{"compound": "clean Mo(110) vs. amorphous SiO₂ with 4.1 OH/nm²", "system": "initial uptake of MoCl5 with no inhibitor, precursor supplied at 10 Pa", "method": "transition-state theory on rev-vdW-DF2//r2SCAN+rVV10 (no better than guessing on published processes)", "remark": "this method missed its lab check on sticking probabilities; first steps on ideal surfaces, not a film's selectivity; one patch of a glass that a learned potential made; the slab has a lower form; this approach missed its lab check on selectivity; uptake on Mo(110) may be too high; uptake on SiO2 may be too low", "lg of the substrate-to-substrate uptake rate ratio, Mo(110) divided by SiO₂, T = 250 °C": 2.0, "lg of the substrate-to-substrate uptake rate ratio, Mo(110) divided by SiO₂, T = 400 °C": 2.5, "lg of the substrate-to-substrate uptake rate ratio, Mo(110) divided by SiO₂, T = 550 °C": 2.8}